Relaxed structures from a DFT study of gaseous Ru(CO)4(NCMe); name: (acetonitrile)tetracarbonylruthenium

They can include metastable forms and fragments. An ion may have rearranged or come apart. Learned potentials proposed many of the starting structures.

The anion of Ru(CO)4(NCMe) (6 C, 3 H, 1 N, 4 O and 1 Ru atoms, charge -1, doublet), relaxed in ωB97X-D3(BJ):
15
pbc="F F F"
Ru 0.773 0.634 1.573
C 1.964 0.785 0.08
O 2.603 0.893 -0.885
C -0.115 -1.043 1.843
O -0.722 -2.029 1.935
C -0.66 1.521 0.796
O -1.557 2.059 0.289
C 1.019 1.808 3.083
O 1.106 2.557 3.964
C -0.601 -0.957 -1.711
C -1.004 -1.68 -2.921
N -1.32 -2.248 -3.871
H 0.232 -1.465 -1.208
H -1.44 -0.896 -1.005
H -0.279 0.062 -1.963
